DFT results

## m-ZrO2, Mn_{i}
DD-RSH-CAM results
remark: a lower state may be missing; not converged with the cell's size; less sure for a partly filled d or f shell; an unsure finite-size correction; the carriers may be the host's own; a charge may not be stable; this method missed its lab check
transition level (5+/3+) above Ev: 0.69 eV
transition level (5+/3+) below Ec: 5.60 eV

## zinc-blende SiGe in F-43m, H_{i}-Sb_{Si} complex, an ordered alloy, net spin 0 μB at charge +2 and 1 μB at charge +1, in a metastable form at charge +1
DD-r2SCAN results
remark: one charge is never the lowest (negative U); the pair isn't bound at some charges
double donor level (2+/+) above Ev: 0.48 eV
double donor level (2+/+) below Ec: 0.61 eV

## interstitial Al in p-OSG (SiCOH), CH3/Si = 2/3, mean over cells' lowest sites
HSE06 on r2SCAN geometries results
remark: not checked against measurements; the glass is a bond-switching model
double donor level (2+/+) above Ev: 0.95 eV
donor level (+/0) above Ev: 5.24 eV

## 4H-SiC in P63mc, Cd_{Si}, on the hexagonal site of Si, net spin 2 μB at charge 0 and 1 μB at charge -1
HSE06 results
acceptor level (0/-) above Ev: 0.93 eV
acceptor level (0/-) below Ec: 2.21 eV

## m-HfO2, La_{Hf}, net spin 3 μB at charge +2 and 2 μB at charge +1
HSE06 results
remark: the same atoms are lower as another defect; the host itself traps this carrier about as well
double donor level (2+/+) above Ev: 0.23 eV
double donor level (2+/+) below Ec: 5.49 eV

## GaAl7N8 in Cm, Si on Al's site, an ordered alloy, on the 4b site with 4 N neighbours at a mean 1.89 Å
DD-RSH-CAM + a hydrogenic model with r2SCAN's band mass results
remark: this method missed its lab check
donor level (+/0) above Ev: 5.93 eV
donor level (+/0) below Ec: 0.06 eV

## Pb on B's site in free-standing monolayer h-BN
HSE06 results
remark: a charge is only barely stable; such values missed their lab check
donor level (+/0) above Ev: 0.01 eV
Fermi-level position of the +1/0 charge-state transition, with the vacuum level as zero: -6.56 eV

## wurtzite GaN in P63mc, vacancy of Ga, net spin 2 μB at charge -1 and 1 μB at charge -2
r2SCAN results
remark: this method missed its lab check
double acceptor level (-/2-) above Ev: 1.36 eV
double acceptor level (-/2-) below Ec: 1.00 eV

## beta-Si3N4 in P63/m, vanadium (V, which isn't a vacancy) on Si's site, net spin 2 μB at charge -1 and 3 μB at charge -2
DD-r2SCAN results
double acceptor level (-/2-) above Ev: 5.58 eV
double acceptor level (-/2-) below Ec: 1.37 eV

## cristobalite-like GeSe2 in I-42d, B_{Se}
G₀W₀@r2SCAN + r2SCAN+rVV10 relaxation energies results
remark: not converged with the cell's size; not checked against measurements
transition level (-/3-) above Ev: 2.16 eV

## zinc-blende GaP in F-43m, Si on Ga's site next to a vacancy of P, in its lowest form at each charge
DD-r2SCAN results
remark: the pair may not be bound; not checked against measurements
transition level (2+/0) above Ev: 0.85 eV
pressure coefficient of the (+2/0) charge transition level with respect to the valence band edge: -50 meV/GPa
pressure coefficient of the energy separation from the (+2/0) level up to the CBM: 32 meV/GPa

## rutile MgF2 in P42/mnm, P on Mg's site
HSE06 results
remark: the host's gap may be too narrow
double acceptor level (-/2-) above Ev: 7.76 eV
double acceptor level (-/2-) below Ec: 1.71 eV
triple acceptor level (2-/3-) above Ev: 8.55 eV
triple acceptor level (2-/3-) below Ec: 0.92 eV

## 2H-MoSe2, H_{i}
HSE06 results
remark: not checked against measurements
donor level (+/0) above Ev: 0.92 eV
donor level (+/0) below Ec: 0.49 eV

## free-standing SnO monolayer with Ge at the Sn site
HSE06 results
remark: one charge is never the lowest in HSE06 (negative U); such values missed their lab check
donor level (+/0) above Ev: 0.44 eV
donor level (+/0) below Ec: 3.55 eV
Fermi-level position of the +1/0 charge-state transition, with the vacuum level as zero: -5.66 eV

## sinoite (Si2N2O), V_{O}, in its lowest form at each charge
DD-r2SCAN results
remark: not checked against measurements
transition level (2+/0) above Ev: 2.17 eV
pressure coefficient of the (+2/0) charge transition level with respect to the valence band edge: -38 meV/GPa
pressure coefficient of the energy separation from the (+2/0) level up to the CBM: 102 meV/GPa

## α-quartz SiO2 in P3221, Cu_{i}-N_{O} complex, in its lowest form at each charge
DD-r2SCAN results
remark: not checked against measurements
donor level (+/0) above Ev: 5.02 eV
pressure coefficient of the (+1/0) charge transition level with respect to the valence band edge: 27 meV/GPa
pressure coefficient of the energy separation from the (+1/0) level up to the CBM: 102 meV/GPa

## ceria (CeO2) in Fm-3m, As_{i}
r2SCAN with HSE06 band edges + a polaron self-interaction correction results
remark: a lower state may be missing; r2SCAN misplaces the host's 4f levels; the host's gap may be too narrow
triple donor level (3+/2+) above Ev: 2.88 eV
triple donor level (3+/2+) below Ec: 0.75 eV

## yttrium ad-atom on a single freestanding sheet of 2H-phase WS2
r2SCAN+rVV10 + SOC results
remark: the same atoms are lower as another defect; such values missed their lab check
donor level (+/0) above Ev: 1.06 eV
donor level (+/0) below Ec: 0.65 eV
Fermi-level position of the +1/0 charge-state transition, with the vacuum level as zero: -4.66 eV
acceptor level (0/-) above Ev: 2.17 eV
acceptor level (0/-) below Ec: -0.46 eV
Fermi-level position of the 0/-1 charge-state transition, with the vacuum level as zero: -3.55 eV

## corundum (Al2O3), N_{O}
DD-RSH-CAM results
remark: an unsure finite-size correction; the host's gap may be too wide; this method missed its lab check
transition level (5+/4+) above Ev: 2.30 eV
transition level (5+/4+) below Ec: 7.68 eV

## diamond-cubic Ge, O_{i}-V_{Ge} complex, in its lowest form at each charge
DD-r2SCAN results
double acceptor level (-/2-) above Ev: 0.55 eV
pressure coefficient of the (-1/-2) charge transition level with respect to the valence band edge: 19 meV/GPa
pressure coefficient of the energy separation from the (-1/-2) level up to the CBM: 30 meV/GPa

## zinc-blende AlAs, V_{Al}, in its lowest form at each charge
HSE06 results
remark: the spin is unsure; not checked against measurements
acceptor level (0/-) above Ev: 0.74 eV
pressure coefficient of the (0/-1) charge transition level with respect to the valence band edge: -14 meV/GPa
pressure coefficient of the energy separation from the (0/-1) level up to the CBM: -8 meV/GPa

## N on O's site in amorphous In-Ga-Zn oxide (In:Ga:Zn = 1:3:2), at an O site originally bonded to Ga at 1.79 Å, Zn at 1.94 Å, Zn at 2.10 Å, In at 2.41 Å
HSE06 results
remark: a learned potential made the glass; not checked against measurements, and a related check on crystals missed; one site in one model; includes a lasting rearrangement of the glass
transition level (+/-) above Ev: 1.89 eV

## substitutional defect (CH2)_Se in an unsupported 2H-WSe2 monolayer
dielectric-dependent range-separated hybrid r2SCAN results
remark: such values missed their lab check
acceptor level (0/-) above Ev: 2.46 eV
acceptor level (0/-) below Ec: 0.12 eV
Fermi-level position of the 0/-1 charge-state transition, with the vacuum level as zero: -3.31 eV

## interstitial Mo inside the layer in free-standing monolayer MoS2 (2H) under 2% biaxial compression
rev-vdW-DF2 results
remark: the same atoms are lower as another defect; such values missed their lab check
donor level (+/0) above Ev: 0.02 eV
donor level (+/0) below Ec: 1.79 eV
Fermi-level position of the +1/0 charge-state transition, with the vacuum level as zero: -6.04 eV
acceptor level (0/-) above Ev: 1.99 eV
acceptor level (0/-) below Ec: -0.18 eV
Fermi-level position of the 0/-1 charge-state transition, with the vacuum level as zero: -4.08 eV